Formula, Space group, Case, Theory, Remark, Result
orthorhombic zirconium disilicide, Cmcm, "[001](010) slip, interplanar spacing at the slip plane 1.54 Å, lattice parameters c < a < b", LDA on r2SCAN geometries, not checked against measurements, unstable SFE with out-of-plane relaxation only 2451 mJ/m²
cubic hafnium carbide, Fm3̄m, glide on (111) with slip vector 1/6[1̄1̄2], DFT-r2SCAN, not checked against measurements; the energy rises all the way to the end, "unstable SFE with out-of-plane relaxation only 2934 mJ/m²; normalised shear displacement at the peak of the γ-line, out-of-plane relaxation only 1"
hexagonal tungsten carbide, P6̄m2, glide on (011̄1) with slip vector 1/3[21̄1̄0], LDA on r2SCAN geometries, not checked against measurements, unstable stacking fault energy γ_usf with in-plane relaxation also allowed 2927 mJ/m²
InP, P63mc, "slip by 1/3[-12-10] on (10-10), between atomic planes 1.20 Å apart, between its closer planes", LDA on r2SCAN geometries, not checked against measurements, unstable stacking fault energy γ_usf with in-plane relaxation also allowed 1588 mJ/m²
cubic iridium, Fm3̄m, "glide on (111) with slip vector 1/6[112̄], on the plane adjacent to an intrinsic stacking fault (twinning path)", PBEsol on r2SCAN geometries, not checked against measurements, "γus (normal relaxation only, referenced to perfect crystal) 970 mJ/m²; generalised planar fault energy at full slip, measured from the fault-free crystal, with relaxation restricted to the normal direction 365 mJ/m²"
cubic platinum, Fm3̄m, glide on (110) with slip vector 1/2[11̄0], RPBE on r2SCAN geometries, not checked against measurements, unstable SFE with out-of-plane relaxation only 537 mJ/m²
BN, F-43m, "slip by 1/6[11-2] on (111), in the glide set, under 2% compressive biaxial strain in the plane", DFT-r2SCAN, not checked against measurements, "unstable SFE with out-of-plane relaxation only 4140 mJ/m²; normalised shear displacement at the peak of the γ-line, out-of-plane relaxation only 0.5; ideal shear strength (atoms relaxed only normal to the slip plane) 92.98 GPa; γ-surface energy at the full slip vector, atoms relaxed only perpendicular to the slip plane 152 mJ/m²"
BeO, P63mc, "slip by 1/3[-12-10] on (10-10), between atomic planes 1.54 Å apart, under 2% tensile biaxial strain in the plane", PBEsol on r2SCAN geometries, not checked against measurements, unstable stacking fault energy γ_usf with in-plane relaxation also allowed 2400 mJ/m²